Computed values

## hydroxylated (111) surface of MgO with a bridging OH coverage of 13.1 nm⁻², surface Mg atom (bonded to 5 O; 1.1 Å below the adsorbate-free surface's top heavy atom; one of 3 alike) beside the adsorbed product of the step OH* + EtSH → SEt* + H2O, adsorption density 1.09 nm⁻²
PBEsol ΔSCF on r²SCAN+rVV10 geometries results
remark: its lab check passed, but had no case like this; its calibration, in a metal, may not carry over; the product may have lower forms
Mg 2p3/2 binding energy (referenced to the vacuum level of the adsorbate-free surface, calibrated to one measured line): 51.52 eV